Calculated properties

Sr8Ca15TiSb16 (No. 8) by HSEsol => mass density 3.91 g/cc, E_compound − E_competing phases 23 meV atom⁻¹
Ho3AlN (No. 221) by r2SCAN => mass density 8.47 g/cc, E_compound − E_competing phases -68 meV atom⁻¹, total DOS at the Fermi energy 0.37 per eV per atom
CaNb4O8 (No. 8) by r2SCAN => mass density 5.60 g/cc, E_compound − E_competing phases -8 meV atom⁻¹, crystal binding energy relative to isolated atoms 6.76 eV atom⁻¹, total DOS at the Fermi energy 0.23 per eV per atom
GdMnAl4 (No. 63) by r2SCAN => mass density 4.86 g/cc, E_compound − E_competing phases 90 meV atom⁻¹, crystal binding energy relative to isolated atoms 3.93 eV atom⁻¹, total DOS at the Fermi energy 0.43 per eV per atom
gallium nitride (GaN) by r2SCAN+rVV10 => mass density 6.13 g/cc, E_compound − E_competing phases -670 meV atom⁻¹, crystal binding energy relative to isolated atoms 4.60 eV atom⁻¹; vs experiment: density = 6.1 g/cm³ (298 K), cohesive energy = 4.64 eV per atom (wurtzite)
Mn6GaGe (No. 187) by r2SCAN => mass density 7.09 g/cc, E_compound − E_competing phases 31 meV atom⁻¹, crystal binding energy relative to isolated atoms 3.39 eV atom⁻¹, total DOS at the Fermi energy 0.63 per eV per atom
InNbO3 (Fd-3m) by r2SCAN => mass density 5.74 g/cc, E_compound − E_competing phases 67 meV atom⁻¹, crystal binding energy relative to isolated atoms 5.74 eV atom⁻¹, total DOS at the Fermi energy 0.05 per eV per atom
Tl2Cu2SnTe4 (No. 72) by r2SCAN+rVV10 => mass density 7.22 g/cc, E_compound − E_competing phases 54 meV atom⁻¹, crystal binding energy relative to isolated atoms 3.10 eV atom⁻¹, total DOS at the Fermi energy 0.23 per eV per atom
Ca2GaSnN (No. 11) by r2SCAN+rVV10 => mass density 4.25 g/cc, E_compound − E_competing phases 39 meV atom⁻¹, crystal binding energy relative to isolated atoms 3.96 eV atom⁻¹, total DOS at the Fermi energy 0.10 per eV per atom
SnIrSe (P21/c) by r2SCAN+rVV10 => mass density 10.71 g/cc, E_compound − E_competing phases 0 meV atom⁻¹, crystal binding energy relative to isolated atoms 5.06 eV atom⁻¹
Mn8Co (No. 139) by r2SCAN => mass density 6.52 g/cc, E_compound − E_competing phases 35 meV atom⁻¹, crystal binding energy relative to isolated atoms 3.43 eV atom⁻¹, total DOS at the Fermi energy 0.72 per eV per atom
Sc2Tc3Si4 (No. 14) by r2SCAN => mass density 6.14 g/cc, E_compound − E_competing phases -112 meV atom⁻¹, crystal binding energy relative to isolated atoms 5.87 eV atom⁻¹, total DOS at the Fermi energy 0.50 per eV per atom